- amorphous In-Ga-Zn oxide (In:Ga:Zn = 1:3:2), O atom (neighbours Ga at 1.96 Å (which has 5 O), Zn at 2.04 Å (5 O), In at 2.11 Å (6 O), Ga at 2.16 Å (5 O)), defect-free, quenched sample 8, 1 eV broadening, energy scale calibrated to ZnO's measured peak: LAK with a full core hole on r2SCAN geometries (remark: such values missed their lab check; a learned potential made the glass) onset of the O K-edge absorption (where the cross-section reaches 0.25 Mb) 531.73 eV, centroid of the O K-edge absorption (over 528 to 548 eV) 539.01 eV, peak energy of the O K-edge absorption (1st of 4 peaks) 534.1 eV, peak energy of the O K-edge absorption (2nd of 4 peaks) 539.7 eV, peak energy of the O K-edge absorption (3rd of 4 peaks) 543.1 eV, peak energy of the O K-edge absorption (4th of 4 peaks) 546.4 eV